First-principles data

[GGA-PBEsol] Cu4NH in P-43m, -2.4% biaxial strain in the (001) plane: strain energy Es = 1.786 meV atom⁻¹, mean in-plane stress (negative in compression) = -1.099 GPa